Calculated properties

Formula  Symmetry  System  Theory  Magnetic moment [μB/atom]
O1 Te1 V1  No. 31  using the VOSe cell parameters  r²SCAN+rVV10  0.6
B2 MnPd  -  under biaxial strain of +1.5% in the (001) plane, other dimensions fixed  SCAN  0.0